According to ωB97M-V//ωB97X-D3(BJ), Ge(OH)3⁻(g) → Ge(OH)2⁻(g) + OH(g) (remark: not checked against measurements) has a dissociation energy at 0 K of 4.50 eV. At the ωB97M-V//ωB97X-D3(BJ) level, cleavage of free Mo(C4H6)(CO)3⁺ into Mo(C4H6)(CO)2 and CO with the charge remaining on Mo(C4H6)(CO)2 (ligand: butadiene) (remark: not checked against measurements; far from the other functionals; a ground state's spin is unsure) shows a dissociation energy at 0 K of 1.47 eV. According to ωB97M-V//ωB97X-D3(BJ), the gas-phase dissociation BHF2⁺ (much stretched) → BHF + F⁺ (remark: not checked against measurements; DFT may falsely share the charge between the ion's pieces) has a dissociation energy at 0 K of 11.94 eV. At the ωB97M-V//ωB97X-D3(BJ) level, the gas-phase dissociation SiCl3(OSiMe3)⁺ → SiCl3⁺ + OSiMe3 (remark: not checked against measurements) shows a dissociation energy at 0 K of 4.07 eV. According to ωB97M-V//ωB97X-D3(BJ), the gas-phase dissociation HfCl2(NMe2)2⁻ → HfCl2(NMe2)⁻ + NMe2 (remark: not checked against measurements) has a dissociation energy at 0 K of 3.40 eV. According to ωB97M-V//ωB97X-D3(BJ), bond cleavage in gaseous MoOF2⁻ yielding MoOF⁻ and a neutral F atom (remark: not checked against measurements) has a dissociation energy at 0 K of 5.93 eV. According to ωB97M-V//ωB97X-D3(BJ), the gas-phase dissociation ScCl2(OiPr)⁻ → ScCl2 + OiPr⁻ (remark: not checked against measurements) has a dissociation energy at 0 K of 4.59 eV. At the ωB97M-V//ωB97X-D3(BJ) level, the gas-phase dissociation Htfac⁺ (rearranged) → CF3C(OH)CHCO⁺ + CH3 (parent molecule: trifluoroacetylacetone (enol)) (remark: not checked against measurements) shows a dissociation energy at 0 K of 1.37 eV. According to ωB97M-V//ωB97X-D3(BJ), the gas-phase dissociation PhPO3H2⁻ → Ph + PO(OH)2⁻ (parent molecule: phenylphosphonic acid) (remark: not checked against measurements; the ion is at best metastable) has a dissociation energy at 0 K of 1.87 eV. At the ωB97M-V//ωB97X-D3(BJ) level, gas-phase cleavage of the parent ion SiOI2⁺ into the fragment ion SiI2⁺ and atomic O (remark: not checked against measurements) shows a dissociation energy at 0 K of 4.29 eV. At the ωB97M-V//ωB97X-D3(BJ) level, gas-phase cleavage of the parent ion TeOF4⁺ into the fragment ion TeOF3⁺ and atomic F (remark: not checked against measurements; unsure, as CCSD(T) disagrees; a ground state's spin is unsure) shows a dissociation energy at 0 K of 2.14 eV. At the ωB97M-V//ωB97X-D3(BJ) level, the gas-phase dissociation HNO3⁺ (in loosely held pieces) → NO2⁺ + OH (parent molecule: nitric acid) (remark: not checked against measurements) shows a dissociation energy at 0 K of 0.53 eV. According to ωB97M-V//ωB97X-D3(BJ), the gas-phase dissociation WF5(SMe)⁺ → WF4(SMe)⁺ + F (remark: not checked against measurements) has a dissociation energy at 0 K of 3.23 eV. According to ωB97M-V//ωB97X-D3(BJ), the gas-phase dissociation InEtCl⁺ → InEt + Cl⁺ (remark: not checked against measurements) has a dissociation energy at 0 K of 9.06 eV. At the ωB97M-V//ωB97X-D3(BJ) level, the OCH2CF3⁻ + SiCl3 fragmentation channel of gas-phase SiCl3(OCH2CF3)⁻ (remark: not checked against measurements) shows a dissociation energy at 0 K of 3.26 eV. According to ωB97M-V//ωB97X-D3(BJ), the gas-phase dissociation AlMe2(dmp)⁺ → AlMe2⁺ + dmp (dmp: 3-dimethylaminopropyl) (remark: not checked against measurements) has a dissociation energy at 0 K of 3.03 eV. At the ωB97M-V//ωB97X-D3(BJ) level, the gas-phase dissociation IrMeCl3⁻ → IrCl3 + CH3⁻ (remark: not checked against measurements; a ground state's spin is unsure) shows a dissociation energy at 0 K of 5.67 eV. According to ωB97M-V//ωB97X-D3(BJ), the gas-phase dissociation SbCl2(SH)⁺ → SbCl(SH) + Cl⁺ (remark: not checked against measurements) has a dissociation energy at 0 K of 6.70 eV. According to ωB97M-V//ωB97X-D3(BJ), gas-phase cleavage of the parent ion SbFBr⁺ into the fragment ion SbBr⁺ and atomic F (remark: not checked against measurements) has a dissociation energy at 0 K of 4.17 eV. According to ωB97M-V//ωB97X-D3(BJ), bond cleavage in gaseous ZnFI⁻ yielding ZnI⁻ and a neutral F atom (remark: not checked against measurements) has a dissociation energy at 0 K of 3.91 eV. According to ωB97M-V//ωB97X-D3(BJ), the gas-phase dissociation Rh(acac)⁺ → Rh⁺ + acac (acac: acetylacetonato) (remark: not checked against measurements; an atom's spin-orbit lowering may be too small) has a dissociation energy at 0 K of 3.58 eV. According to ωB97M-V//ωB97X-D3(BJ), the gas-phase dissociation Pt(C2H4)(CO)2⁺ → Pt(C2H4)(CO)⁺ + CO (remark: not checked against measurements; far from the other functionals) has a dissociation energy at 0 K of 1.03 eV. According to ωB97M-V//ωB97X-D3(BJ), gas-phase cleavage of the parent ion TaOCl3⁺ into the fragment ion TaCl3⁺ and atomic O (remark: not checked against measurements) has a dissociation energy at 0 K of 4.24 eV. According to ωB97M-V//ωB97X-D3(BJ), SrI2⁺(g) dissociating from its rearranged geometry to SrI⁺(g) and I(g) (remark: not checked against measurements) has a dissociation energy at 0 K of 1.02 eV. According to ωB97M-V//ωB97X-D3(BJ), the gas-phase dissociation [(InI3)2]⁻ → InI3⁻ + InI3 (remark: not checked against measurements) has a dissociation energy at 0 K of 1.35 eV. At the ωB97M-V//ωB97X-D3(BJ) level, the gas-phase dissociation Ti(OEt)2⁻ → Ti(OEt)⁻ + OEt (remark: not checked against measurements; a structure keeps a stray imaginary mode) shows a dissociation energy at 0 K of 4.67 eV. According to ωB97M-V//ωB97X-D3(BJ), the gas-phase dissociation Fe(C2Me2)(CO)3⁻ → Fe(C2Me2)(CO)2⁻ + CO (C2Me2: 2-butyne) (remark: not checked against measurements; the double hybrid and the other functionals disagree; spin-contaminated) has a dissociation energy at 0 K of 1.13 eV. According to ωB97M-V//ωB97X-D3(BJ), the gas-phase dissociation CF3Cl⁻ (much stretched) → CF3⁻ + Cl (remark: not checked against measurements) has a dissociation energy at 0 K of 2.29 eV. At the ωB97M-V//ωB97X-D3(BJ) level, the gas-phase dissociation ReO3(OMe)⁺ → ReO2(OMe) + O⁺ (remark: not checked against measurements) shows a dissociation energy at 0 K of 8.21 eV. According to ωB97M-V//ωB97X-D3(BJ), the gas-phase dissociation IrFCl⁻ → IrCl⁻ + F (remark: not checked against measurements; a ground state's spin is unsure) has a dissociation energy at 0 K of 5.64 eV. According to ωB97M-V//ωB97X-D3(BJ), the gas-phase dissociation InMe2(PH3)⁺ → InMe2⁺ + PH3 (remark: not checked against measurements) has a dissociation energy at 0 K of 0.78 eV. According to ωB97M-V//ωB97X-D3(BJ), loss of O⁺ from gas-phase WOI⁺ leaving neutral WI (remark: not checked against measurements) has a dissociation energy at 0 K of 12.92 eV.